Simulation summary

Formula; Space group; Case; Functional; Superconducting temperature by Allen and Dynes's formula [K]; measured
Pb3Bi; Pm-3m; mu star: 0.09; Allen and Dynes's formula in PBEsol; 7.7; Pb0.75Bi0.25 (alloy, amorphous): superconducting temperature 6.9 K (film)